Computed values

When an ordered monolayer of the carboxylic acid C19H38O2 (R-COOH → RCOO* + ½ H2, R = octadecyl) on pristine Pd(111) is calculated with rev-vdW-DF2 (remark: this kind of calculation missed its lab check; r2SCAN+rVV10's magnetism here may be an artefact), the optimal packing density among 3.81, 4.36 and 5.09 (lowest energy per molecule) is 4.36 molecules/nm².

When an ordered monolayer of the carboxylic acid C19H38O2 (R-COOH → RCOO* + ½ H2, R = octadecyl) on pristine Ru(0001) is calculated with rev-vdW-DF2 (remark: this kind of calculation missed its lab check), the optimal packing density among 3.97, 4.54 and 5.29 (lowest energy per molecule) is 4.54 molecules/nm².

When an ordered monolayer of the carboxylic acid C12H24O3 (R-COOH → RCOO* + H*, R = 11-hydroxyundecyl, H* on a surface anion) on bare monoclinic ZrO2(-111) substrate is calculated with optB88-vdW on rev-vdW-DF2 geometries (remark: this kind of calculation missed its lab check), the packing density with the lower energy per molecule (2.25 vs. 4.51) is 2.25 molecules/nm².

When an ordered monolayer of the thiol C6H6S (R-SH → RS* + H*, R = phenyl, H* on a surface anion) on bare α-Al2O3(1-102) is calculated with rev-vdW-DF2 (remark: this kind of calculation missed its lab check), the packing density with the lower energy per molecule (2.74 vs. 4.11) is 2.74 molecules/nm².

We ran optB88-vdW on rev-vdW-DF2 geometries on an ordered monolayer of the carboxylic acid C13H23F3O2 (R-COOH → RCOO* + ½ H2, R = 12,12,12-trifluorododecyl) on pristine Ag(111) (remark: this kind of calculation missed its lab check) and found that its optimal packing density among 3.47, 3.97 and 4.63 (lowest energy per molecule) is 3.97 molecules/nm².

We ran optB88-vdW on rev-vdW-DF2 geometries on an ordered monolayer of the phosphonic acid C7H9O3P (R-PO(OH)2 → RPO3H* + ½ H2, R = benzyl) on pristine W(110) (remark: this kind of calculation missed its lab check) and found that its optimal packing density among 3.54, 4.04 and 4.72 (lowest energy per molecule) is 4.04 molecules/nm².

When an ordered monolayer of the carboxylic acid C12H24O3 (R-COOH → RCOO* + ½ H2, R = 11-hydroxyundecyl) on pristine Ta(110) is calculated with rev-vdW-DF2 (remark: this kind of calculation missed its lab check; at one density or more, a carboxylate has bent over, and binds through its carbon too), the optimal packing density among 3.72, 4.35 and 5.21 (lowest energy per molecule) is 3.72 molecules/nm².

When an ordered monolayer of the amine C4H11N (R-NH2 → RNH2*, R = butyl) on bare tetragonal SrTiO3(001), SrO-ended is calculated with rev-vdW-DF2 (remark: this kind of calculation missed its lab check), the packing density with the lower energy per molecule (3.3 vs. 4.95) is 3.30 molecules/nm².

We ran rev-vdW-DF2 on an ordered monolayer of the amine C4H11N (R-NH2 → RNH2*, R = butyl) on clean θ-TaN(0001) slab terminated in Ta (remark: this kind of calculation missed its lab check) and found that its optimal packing density among 3.84, 4.48 and 5.38 (lowest energy per molecule) is 3.84 molecules/nm².

When an ordered monolayer of the alcohol C4H10O (R-OH → RO* + H*, R = butyl, H* on a surface anion) on bare RuO2(110) is calculated with rev-vdW-DF2 (remark: this kind of calculation missed its lab check; r2SCAN+rVV10's magnetism here may be an artefact; at one density or more, protons moved, so the layer isn't quite the equation's product; at one density or more, without spin, though the layer may be magnetic), the optimal packing density among 2.55, 3.4 and 5.1 (lowest energy per molecule) is 2.55 molecules/nm².

When an ordered monolayer of the sulfonic acid C6H6O3S (R-SO3H → RSO3* + ½ H2, R = phenyl) on pristine Ir(111) is calculated with BEEF-vdW on rev-vdW-DF2 geometries (remark: this kind of calculation missed its lab check), the optimal packing density among 3.93, 4.49 and 5.24 (lowest energy per molecule) is 3.93 molecules/nm².

When an ordered monolayer of the phosphonic acid C6H2F5O3P (R-PO(OH)2 → RPO3H* + ½ H2, R = pentafluorophenyl) on bare Mo(110) is calculated with BEEF-vdW on rev-vdW-DF2 geometries (remark: this kind of calculation missed its lab check), the optimal packing density among 2.86, 3.58 and 4.09 (lowest energy per molecule) is 4.09 molecules/nm².

When an ordered monolayer of the phosphonic acid C8H19O3P (R-PO(OH)2 → RPO3H* + H*, R = octyl, H* on a surface anion) on pristine (110) surface of rutile GeO2 is calculated with BEEF-vdW on rev-vdW-DF2 geometries (remark: this kind of calculation missed its lab check; sensitive to the slab's thickness; at one density or more, not every molecule is bonded to the surface; at one density or more, a proton has passed between the heads, so the equation gives their average form), the optimal packing density among 2.8, 3.74 and 4.2 (lowest energy per molecule) is 2.80 molecules/nm².

When an ordered monolayer of the phosphonic acid C7H9O3P (R-PO(OH)2 → RPO3H* + H*, R = benzyl, H* on a surface anion) on bare rutile TiO2(110) is calculated with BEEF-vdW on rev-vdW-DF2 geometries (remark: this kind of calculation missed its lab check; sensitive to the slab's thickness; at one density or more, not every molecule is bonded to the surface; at one density or more, protons moved, so the layer isn't quite the equation's product), the optimal packing density among 2.61, 3.49 and 5.23 (lowest energy per molecule) is 2.61 molecules/nm².

When an ordered monolayer of the phosphonic acid C4H11O3P (R-PO(OH)2 → RPO3H* + ½ H2, R = butyl) on pristine Re(0001) is calculated with BEEF-vdW on rev-vdW-DF2 geometries (remark: this kind of calculation missed its lab check), the optimal packing density among 3.81, 4.36 and 5.08 (lowest energy per molecule) is 3.81 molecules/nm².

When an ordered monolayer of the carboxylic acid C7HF5O2 (R-COOH → RCOO* + ½ H2, R = pentafluorophenyl) on bare Ni(111) is calculated with rev-vdW-DF2 (remark: this kind of calculation missed its lab check), the optimal packing density among 2.75, 3.21 and 3.85 (lowest energy per molecule) is 3.85 molecules/nm².

When an ordered monolayer of the alkene C8H3F5 (Si-H* + R-CH=CH2 → Si-CH2CH2R*, R = pentafluorophenyl) on Si(111):H (1 H per topmost Si) is calculated with rev-vdW-DF2 (remark: this kind of calculation missed its lab check), the optimal packing density among 2.61, 3.13 and 3.91 (lowest energy per molecule) is 3.91 molecules/nm².

We ran rev-vdW-DF2 on an ordered monolayer of the thiol C10H5F17S (R-SH → RS* + ½ H2, R = 1H,1H,2H,2H-perfluorodecyl) on bare NiAl(110) (remark: this kind of calculation missed its lab check) and found that its optimal packing density among 2.47, 2.89 and 3.46 (lowest energy per molecule) is 3.46 molecules/nm².

When an ordered monolayer of the thiol C8H18S (R-SH → RS* + H*, R = octyl, H* on a surface anion) on uncovered β-Ga2O3 (010) surface is calculated with rev-vdW-DF2 (remark: this kind of calculation missed its lab check), the optimal packing density among 1.46, 2.91 and 4.37 (lowest energy per molecule) is 1.46 molecules/nm².

When an ordered monolayer of the alcohol C4H10O (R-OH → RO* + ½ H2, R = butyl) on pristine Al(111) is calculated with rev-vdW-DF2 (remark: this kind of calculation missed its lab check), the optimal packing density among 3.63, 4.15 and 4.84 (lowest energy per molecule) is 3.63 molecules/nm².

We ran BEEF-vdW on rev-vdW-DF2 geometries on an ordered monolayer of the aminosilane C10H12F5NSi (O-H* + R-SiMe2(NMe2) → O-SiMe2R* + HNMe2, R = pentafluorophenyl) on 4H-SiC(0001), with one OH on each top Si atom (remark: this kind of calculation missed its lab check; on the hexagonally stacked one of this polytype's two terraces) and found that its optimal packing density among 2.04, 2.44 and 3.05 (lowest energy per molecule) is 2.04 molecules/nm².

We ran BEEF-vdW on rev-vdW-DF2 geometries on an ordered monolayer of the thiol C6HF5S (R-SH → RS* + H*, R = pentafluorophenyl, H* on a surface anion) on pristine (110) surface of rutile SnO2 (remark: this kind of calculation missed its lab check; sensitive to the slab's thickness) and found that its optimal packing density among 1.86, 2.33 and 3.11 (lowest energy per molecule) is 1.86 molecules/nm².

We ran BEEF-vdW on rev-vdW-DF2 geometries on an ordered monolayer of the phosphonic acid C10H6F17O3P (R-PO(OH)2 → RPO3H* + H*, R = 1H,1H,2H,2H-perfluorodecyl, H* on a surface anion) on bare wurtzite ZnO(10-10) (remark: this kind of calculation missed its lab check) and found that its optimal packing density among 1.99, 2.39 and 2.98 (lowest energy per molecule) is 2.98 molecules/nm².

We ran rev-vdW-DF2 on an ordered monolayer of the thiol C12H26S (R-SH → RS* + ½ H2, R = dodecyl) on bare TiC(100) surface (remark: this kind of calculation missed its lab check) and found that its optimal packing density among 3.57, 4.29 and 5.36 (lowest energy per molecule) is 3.57 molecules/nm².